Relaxed structures from a DFT study of interstitial Co at the 90° Shockley partial in Si (Fd-3m)

They can include metastable forms and reference structures, such as a clean host or a free molecule. Learned potentials proposed many of the starting structures, and made any amorphous part.

The defect in the dipole's cell (CoSi576, net moment 1 μB), relaxed in r2SCAN:
577
Lattice="18.8433 -18.9121 -0.0004 21.0148 18.9121 -0.0003 0 0 15.3992" pbc="T T T"
Si 23.085 -12.991 0.045
Si 18.675 -12.201 0.042
Si 25.257 -12.158 0.036
Si 11.932 -9.849 0.035
Si 14.172 -9.047 0.001
Si 9.706 -5.787 0.048
Si 30.624 3.426 0.002
Si 26.254 9.059 0
Si 28.493 9.86 0.034
Si 15.168 12.175 0.034
Si 21.754 12.212 0.04
Si 17.344 12.998 0.042
Si 23.969 12.999 0.049
Si 21.011 -16.151 0.105
Si 16.561 -15.35 0.093
Si 16.461 -12.989 0.05
Si 7.474 -6.654 0.053
Si 9.696 -3.371 0.069
Si 31.767 -2.863 0.102
Si 5.067 -2.747 0.111
Si 35.365 2.758 0.108
Si 8.649 2.898 0.128
Si 4.343 3.568 0.103
Si 30.728 5.815 0.052
Si 32.965 6.663 0.054
Si 17.248 15.348 0.098
Si 23.871 15.359 0.094
Si 19.422 16.163 0.102
Si 37.955 -0.391 0.196
Si 2.484 0.404 0.196
Co 31.663 1.475 0.245
Si 4.741 -0.391 0.263
Si 35.701 0.405 0.258
Si 9.091 0.619 0.533
Si 31.211 -0.642 0.623
Si 11.361 0.629 1.423
Si 28.986 -0.648 1.496
Si 15.744 -0.395 1.688
Si 24.672 0.403 1.694
Si 26.357 -5.941 1.843
Si 26.403 -3.609 1.805
Si 13.148 -3.473 1.823
Si 19.899 -3.54 1.825
Si 28.609 -2.931 1.797
Si 15.449 -2.741 1.817
Si 22.134 -2.735 1.814
Si 22.411 -0.386 1.753
Si 18.006 0.396 1.75
Si 18.283 2.745 1.812
Si 24.962 2.749 1.818
Si 11.777 2.911 1.782
Si 27.259 3.487 1.82
Si 13.991 3.597 1.8
Si 20.519 3.551 1.824
Si 14.054 5.936 1.84
Si 15.3 -9.833 1.931
Si 21.944 -9.848 1.917
Si 28.521 -9.796 1.863
Si 17.53 -9.051 1.918
Si 24.139 -9.044 1.906
Si 30.737 -6.785 1.859
Si 17.561 -6.689 1.875
Si 24.154 -6.704 1.865
Si 13.085 -5.853 1.879
Si 19.793 -5.899 1.865
Si 20.629 5.91 1.864
Si 27.335 5.866 1.878
Si 16.258 6.706 1.863
Si 22.862 6.701 1.875
Si 9.687 6.799 1.858
Si 16.28 9.051 1.904
Si 22.897 9.065 1.917
Si 11.904 9.811 1.863
Si 25.129 9.849 1.93
Si 18.477 9.854 1.916
Si 17.7 -16.142 2.028
Si 19.896 -15.35 2.022
Si 13.106 -13.007 1.99
Si 19.788 -12.995 1.973
Si 15.33 -12.202 1.971
Si 21.985 -12.201 1.964
Si 10.815 -9.025 1.961
Si 10.828 -6.62 1.961
Si 32.911 -5.965 1.958
Si 6.318 -5.885 1.984
Si 32.849 -3.627 2.026
Si 6.245 -3.513 2.022
Si 34.991 -2.766 2.03
Si 8.466 -2.648 2.03
Si 5.441 2.769 2.038
Si 34.24 3.538 2.043
Si 7.569 3.661 2.041
Si 7.509 5.993 1.967
Si 29.593 6.633 1.966
Si 29.609 9.038 1.961
Si 18.442 12.207 1.962
Si 25.106 12.22 1.969
Si 20.639 13.003 1.971
Si 20.535 15.359 2.019
Si 22.732 16.153 2.027
Si 1.415 -0.399 2.116
Si 39.023 0.41 2.115
Si 32.037 2.692 2.108
Si 34.621 -0.425 2.192
Si 5.807 0.422 2.212
Si 8.087 -0.311 2.392
Si 32.365 0.341 2.407
Si 12.375 -0.304 3.417
Si 28.012 0.313 3.461
Si 25.729 -0.401 3.606
Si 14.668 0.406 3.588
Si 29.644 -3.751 3.739
Si 16.551 -3.538 3.748
Si 23.194 -3.532 3.746
Si 18.812 -2.75 3.746
Si 25.415 -2.746 3.724
Si 12.025 -2.646 3.74
Si 19.081 -0.399 3.682
Si 21.336 0.409 3.684
Si 14.997 2.75 3.716
Si 28.389 2.657 3.733
Si 21.605 2.76 3.746
Si 17.219 3.541 3.741
Si 23.865 3.549 3.749
Si 10.775 3.759 3.733
Si 18.64 -9.841 3.848
Si 25.225 -9.826 3.836
Si 27.422 -9.051 3.791
Si 20.854 -9.048 3.837
Si 14.198 -6.666 3.809
Si 20.883 -6.69 3.796
Si 27.423 -6.732 3.772
Si 29.643 -6.055 3.774
Si 16.453 -5.901 3.794
Si 23.096 -5.889 3.785
Si 17.323 5.898 3.782
Si 23.969 5.912 3.794
Si 10.781 6.064 3.771
Si 12.999 6.741 3.769
Si 19.538 6.7 3.794
Si 26.224 6.678 3.81
Si 13.001 9.061 3.789
Si 19.571 9.058 3.836
Si 15.196 9.843 3.831
Si 21.785 9.852 3.847
Si 16.463 -12.987 3.903
Si 23.085 -12.992 3.895
Si 18.676 -12.2 3.893
Si 25.257 -12.159 3.886
Si 11.931 -9.847 3.885
Si 14.171 -9.047 3.851
Si 7.475 -6.654 3.903
Si 9.706 -5.787 3.898
Si 9.696 -3.371 3.918
Si 30.716 3.392 3.927
Si 30.717 5.805 3.902
Si 32.952 6.666 3.906
Si 26.255 9.059 3.85
Si 28.494 9.86 3.885
Si 15.164 12.179 3.879
Si 21.753 12.212 3.89
Si 17.341 13.001 3.892
Si 23.969 12.999 3.899
Si 17.241 15.352 3.95
Si 23.871 15.359 3.944
Si 21.011 -16.152 3.955
Si 16.578 -15.347 3.955
Si 31.767 -2.872 3.968
Si 5.067 -2.747 3.96
Si 37.945 -0.394 4.041
Si 2.485 0.403 4.047
Si 35.389 2.759 3.976
Si 8.649 2.897 3.977
Si 4.343 3.568 3.953
Si 19.418 16.161 3.951
Si 4.742 -0.392 4.113
Si 35.685 0.398 4.098
Si 31.323 -0.595 4.383
Si 9.093 0.619 4.382
Si 29.059 -0.618 5.295
Si 11.362 0.629 5.272
Si 15.743 -0.395 5.538
Si 28.644 -2.902 5.639
Si 22.406 -0.386 5.607
Si 18.005 0.396 5.601
Si 24.665 0.405 5.552
Si 11.777 2.911 5.632
Si 13.991 3.597 5.649
Si 28.521 -9.798 5.713
Si 30.737 -6.789 5.709
Si 17.559 -6.691 5.725
Si 24.164 -6.694 5.715
Si 13.085 -5.853 5.729
Si 19.791 -5.9 5.716
Si 26.369 -5.926 5.693
Si 26.429 -3.588 5.654
Si 13.148 -3.473 5.673
Si 19.897 -3.541 5.676
Si 15.448 -2.74 5.667
Si 22.131 -2.736 5.667
Si 18.283 2.746 5.662
Si 24.971 2.751 5.667
Si 27.274 3.485 5.672
Si 20.519 3.551 5.674
Si 14.053 5.936 5.69
Si 20.63 5.91 5.714
Si 27.338 5.865 5.73
Si 16.258 6.708 5.711
Si 22.863 6.701 5.724
Si 9.688 6.798 5.709
Si 11.904 9.808 5.714
Si 13.095 -13.016 5.836
Si 19.79 -12.993 5.824
Si 15.322 -12.208 5.82
Si 21.987 -12.198 5.814
Si 15.296 -9.837 5.781
Si 21.948 -9.844 5.767
Si 17.527 -9.054 5.768
Si 10.815 -9.024 5.811
Si 24.144 -9.038 5.756
Si 10.828 -6.619 5.811
Si 32.914 -5.976 5.812
Si 6.318 -5.885 5.833
Si 7.51 5.992 5.817
Si 29.596 6.634 5.816
Si 29.609 9.038 5.812
Si 16.279 9.053 5.751
Si 22.898 9.064 5.766
Si 25.129 9.848 5.78
Si 18.476 9.855 5.765
Si 18.44 12.208 5.811
Si 25.107 12.219 5.818
Si 20.638 13.004 5.82
Si 17.709 -16.142 5.884
Si 19.903 -15.348 5.876
Si 32.85 -3.643 5.879
Si 6.246 -3.513 5.872
Si 34.982 -2.757 5.882
Si 8.467 -2.649 5.88
Si 31.961 2.663 5.882
Si 5.442 2.768 5.888
Si 34.185 3.525 5.873
Si 7.57 3.661 5.89
Si 20.533 15.359 5.868
Si 22.731 16.152 5.876
Si 1.411 -0.4 5.963
Si 39.017 0.409 5.96
Si 34.618 -0.409 6.051
Si 5.811 0.422 6.06
Si 8.09 -0.311 6.241
Si 32.335 0.326 6.243
Si 12.374 -0.304 7.267
Si 28.047 0.315 7.286
Si 25.752 -0.396 7.446
Si 14.667 0.406 7.438
Si 19.079 -0.399 7.533
Si 21.334 0.409 7.537
Si 27.424 -9.049 7.64
Si 20.884 -6.689 7.645
Si 27.425 -6.729 7.621
Si 29.644 -6.052 7.623
Si 16.452 -5.901 7.645
Si 23.099 -5.886 7.635
Si 29.65 -3.747 7.588
Si 16.55 -3.538 7.598
Si 23.201 -3.53 7.593
Si 18.811 -2.75 7.596
Si 25.423 -2.739 7.571
Si 12.024 -2.645 7.589
Si 28.399 2.658 7.59
Si 14.996 2.75 7.566
Si 21.606 2.76 7.595
Si 17.216 3.542 7.589
Si 23.869 3.549 7.597
Si 10.775 3.758 7.583
Si 17.322 5.899 7.631
Si 23.97 5.912 7.644
Si 10.781 6.063 7.622
Si 12.999 6.74 7.62
Si 19.538 6.7 7.643
Si 13.002 9.06 7.64
Si 23.087 -12.991 7.745
Si 18.674 -12.201 7.741
Si 25.258 -12.158 7.736
Si 11.931 -9.848 7.735
Si 18.64 -9.841 7.698
Si 25.227 -9.824 7.686
Si 14.17 -9.047 7.701
Si 20.854 -9.048 7.687
Si 14.198 -6.667 7.659
Si 9.706 -5.787 7.748
Si 26.225 6.677 7.66
Si 19.57 9.058 7.684
Si 26.255 9.058 7.7
Si 15.198 9.838 7.683
Si 21.785 9.852 7.695
Si 28.493 9.861 7.735
Si 15.167 12.172 7.731
Si 21.754 12.212 7.738
Si 17.341 13.003 7.741
Si 23.969 12.999 7.748
Si 21.017 -16.151 7.805
Si 16.558 -15.348 7.795
Si 16.459 -12.989 7.751
Si 7.474 -6.653 7.753
Si 9.696 -3.371 7.768
Si 31.775 -2.882 7.822
Si 5.069 -2.748 7.809
Si 35.36 2.758 7.812
Si 8.649 2.897 7.828
Si 30.731 3.382 7.773
Si 4.348 3.569 7.803
Si 30.719 5.798 7.751
Si 32.951 6.665 7.755
Si 17.24 15.355 7.796
Si 23.872 15.358 7.792
Si 19.418 16.162 7.801
Si 37.947 -0.392 7.892
Si 2.49 0.404 7.891
Si 4.745 -0.392 7.96
Si 35.687 0.402 7.953
Si 31.336 -0.605 8.237
Si 9.092 0.619 8.233
Si 29.067 -0.617 9.138
Si 11.361 0.629 9.122
Si 15.742 -0.395 9.388
Si 24.679 0.404 9.396
Si 26.371 -5.924 9.541
Si 26.432 -3.585 9.503
Si 13.147 -3.473 9.522
Si 19.899 -3.54 9.524
Si 28.647 -2.899 9.487
Si 15.447 -2.74 9.516
Si 22.135 -2.735 9.514
Si 22.415 -0.386 9.453
Si 18.003 0.397 9.45
Si 18.28 2.746 9.509
Si 24.97 2.751 9.516
Si 11.777 2.91 9.482
Si 27.272 3.483 9.521
Si 13.991 3.597 9.5
Si 20.515 3.551 9.52
Si 14.054 5.935 9.54
Si 15.296 -9.838 9.63
Si 21.949 -9.843 9.616
Si 28.521 -9.797 9.563
Si 17.527 -9.053 9.617
Si 24.145 -9.036 9.605
Si 30.739 -6.787 9.559
Si 17.56 -6.691 9.574
Si 24.165 -6.693 9.564
Si 13.085 -5.853 9.579
Si 19.792 -5.899 9.565
Si 20.629 5.91 9.563
Si 27.338 5.864 9.58
Si 16.258 6.706 9.562
Si 22.862 6.702 9.573
Si 9.688 6.799 9.558
Si 16.28 9.051 9.603
Si 22.897 9.065 9.616
Si 11.905 9.809 9.563
Si 25.129 9.849 9.629
Si 18.478 9.853 9.613
Si 17.704 -16.14 9.724
Si 19.9 -15.347 9.719
Si 13.094 -13.016 9.685
Si 19.791 -12.992 9.672
Si 15.321 -12.208 9.67
Si 21.988 -12.197 9.663
Si 10.815 -9.024 9.661
Si 10.827 -6.62 9.661
Si 32.917 -5.979 9.663
Si 6.318 -5.885 9.684
Si 32.858 -3.647 9.732
Si 6.245 -3.513 9.722
Si 34.989 -2.758 9.734
Si 8.466 -2.649 9.73
Si 31.959 2.655 9.735
Si 5.443 2.769 9.739
Si 34.182 3.524 9.726
Si 7.571 3.661 9.741
Si 7.51 5.992 9.667
Si 29.596 6.632 9.663
Si 29.61 9.036 9.66
Si 18.442 12.207 9.658
Si 25.106 12.22 9.668
Si 20.64 13.003 9.669
Si 20.536 15.358 9.716
Si 22.733 16.152 9.724
Si 1.422 -0.399 9.807
Si 39.034 0.413 9.8
Si 34.625 -0.411 9.906
Si 5.808 0.422 9.911
Si 8.088 -0.311 10.092
Si 32.342 0.319 10.1
Si 12.374 -0.304 11.117
Si 28.055 0.308 11.139
Si 25.757 -0.398 11.297
Si 14.667 0.406 11.288
Si 29.649 -3.746 11.437
Si 16.55 -3.538 11.447
Si 23.201 -3.529 11.442
Si 18.811 -2.75 11.444
Si 25.424 -2.74 11.419
Si 12.024 -2.646 11.44
Si 19.08 -0.399 11.381
Si 21.336 0.408 11.382
Si 14.997 2.75 11.416
Si 28.387 2.653 11.441
Si 21.598 2.76 11.44
Si 17.218 3.541 11.44
Si 23.855 3.549 11.439
Si 10.775 3.758 11.433
Si 18.642 -9.839 11.547
Si 25.227 -9.824 11.535
Si 20.856 -9.047 11.536
Si 27.423 -9.049 11.49
Si 14.198 -6.666 11.508
Si 20.885 -6.688 11.494
Si 27.426 -6.729 11.471
Si 29.644 -6.051 11.472
Si 16.452 -5.901 11.494
Si 23.1 -5.886 11.484
Si 17.323 5.898 11.482
Si 23.968 5.912 11.493
Si 10.781 6.063 11.471
Si 12.999 6.741 11.47
Si 19.538 6.7 11.493
Si 26.223 6.679 11.507
Si 13.002 9.062 11.49
Si 19.571 9.058 11.534
Si 26.254 9.059 11.549
Si 15.198 9.838 11.534
Si 21.785 9.852 11.546
Si 16.568 -15.344 11.641
Si 16.463 -12.985 11.599
Si 23.085 -12.991 11.594
Si 18.677 -12.199 11.59
Si 25.258 -12.158 11.585
Si 11.931 -9.849 11.584
Si 14.17 -9.047 11.551
Si 7.474 -6.654 11.603
Si 9.705 -5.787 11.598
Si 9.695 -3.371 11.618
Si 30.715 3.381 11.617
Si 30.718 5.796 11.599
Si 32.951 6.665 11.604
Si 28.493 9.859 11.584
Si 15.169 12.173 11.583
Si 21.754 12.212 11.589
Si 17.346 12.997 11.589
Si 23.969 12.999 11.598
Si 17.25 15.347 11.642
Si 23.871 15.359 11.643
Si 19.425 16.161 11.648
Si 21.012 -16.151 11.653
Si 31.775 -2.88 11.666
Si 5.067 -2.747 11.659
Si 37.973 -0.391 11.729
Si 2.485 0.404 11.744
Si 35.374 2.764 11.657
Si 8.65 2.897 11.678
Si 4.344 3.568 11.652
Si 4.741 -0.391 11.812
Si 35.729 0.411 11.781
Si 31.341 -0.603 12.103
Si 9.091 0.619 12.083
Si 29.073 -0.613 13.003
Si 11.361 0.629 12.972
Si 15.743 -0.395 13.237
Si 24.674 0.4 13.244
Si 28.645 -2.897 13.336
Si 22.412 -0.387 13.301
Si 18.005 0.396 13.299
Si 11.777 2.91 13.332
Si 13.991 3.597 13.349
Si 28.522 -9.797 13.412
Si 30.739 -6.783 13.409
Si 17.561 -6.689 13.424
Si 24.165 -6.693 13.414
Si 13.085 -5.854 13.429
Si 19.793 -5.898 13.414
Si 26.37 -5.923 13.391
Si 26.43 -3.585 13.353
Si 13.148 -3.473 13.372
Si 19.898 -3.54 13.373
Si 15.448 -2.741 13.366
Si 22.133 -2.736 13.363
Si 18.283 2.746 13.361
Si 24.946 2.748 13.356
Si 27.233 3.484 13.353
Si 20.518 3.551 13.372
Si 14.054 5.936 13.39
Si 20.629 5.91 13.413
Si 27.333 5.864 13.428
Si 16.259 6.706 13.412
Si 22.862 6.701 13.423
Si 9.688 6.799 13.408
Si 11.905 9.812 13.413
Si 13.106 -13.008 13.531
Si 19.79 -12.992 13.522
Si 15.329 -12.201 13.519
Si 21.987 -12.197 13.513
Si 15.3 -9.832 13.479
Si 21.949 -9.843 13.466
Si 17.53 -9.05 13.467
Si 10.815 -9.026 13.51
Si 24.144 -9.037 13.455
Si 10.827 -6.62 13.511
Si 32.917 -5.974 13.514
Si 6.318 -5.885 13.533
Si 31.993 2.672 13.537
Si 7.51 5.993 13.516
Si 29.594 6.63 13.51
Si 29.609 9.035 13.51
Si 16.281 9.051 13.454
Si 22.897 9.065 13.466
Si 25.129 9.849 13.479
Si 18.478 9.853 13.465
Si 18.443 12.206 13.51
Si 25.106 12.22 13.518
Si 20.64 13.004 13.52
Si 17.702 -16.141 13.576
Si 19.898 -15.348 13.57
Si 32.861 -3.639 13.575
Si 6.245 -3.513 13.572
Si 35.002 -2.769 13.576
Si 8.466 -2.648 13.58
Si 5.441 2.769 13.588
Si 34.198 3.538 13.568
Si 7.569 3.661 13.59
Si 20.536 15.359 13.568
Si 22.733 16.153 13.576
Si 1.415 -0.399 13.663
Si 34.701 -0.418 13.727
Si 39.023 0.411 13.66
Si 5.807 0.422 13.761
Si 8.087 -0.311 13.942
Si 32.461 0.332 13.882
Si 12.374 -0.304 14.967
Si 28.047 0.304 14.997
Si 25.751 -0.402 15.146
Si 14.668 0.406 15.137
Si 19.081 -0.399 15.231
Si 21.336 0.408 15.232
Si 27.423 -9.048 15.339
Si 20.883 -6.69 15.344
Si 27.424 -6.728 15.32
Si 29.643 -6.048 15.323
Si 16.453 -5.901 15.344
Si 23.096 -5.889 15.333
Si 29.641 -3.742 15.29
Si 16.551 -3.538 15.297
Si 23.196 -3.532 15.291
Si 18.812 -2.75 15.295
Si 25.416 -2.744 15.269
Si 12.025 -2.646 15.289
Si 14.997 2.75 15.266
Si 28.337 2.657 15.265
Si 21.603 2.76 15.294
Si 17.219 3.541 15.29
Si 23.863 3.548 15.296
Si 10.774 3.758 15.283
Si 17.323 5.898 15.332
Si 23.968 5.911 15.343
Si 10.78 6.063 15.321
Si 12.999 6.741 15.319
Si 19.538 6.7 15.343
Si 13.002 9.062 15.34
Si 18.64 -9.841 15.397
Si 25.226 -9.824 15.385
Si 20.854 -9.049 15.386
Si 14.199 -6.666 15.358
Si 26.222 6.678 15.357
Si 19.571 9.058 15.385
Si 15.197 9.84 15.384
Si 21.786 9.852 15.396
